Computed values

r²SCAN predicts that SrPbSn2O6 in No. 146 (-0.8% uniaxial strain along [0001]) has a frequency of the lowest Γ-point optical mode (negative values denote imaginary frequencies) of 92.13 cm⁻¹, a mean high-frequency relative permittivity of 4.291, a direction-averaged n(0) of 2.071 and a birefringence Δn (ne − no) of -0.025.

r²SCAN predicts that Al5NAs3Sb in No. 8 has an As–neighbour distance averaged over the 4 closest atoms of 2.448 Å.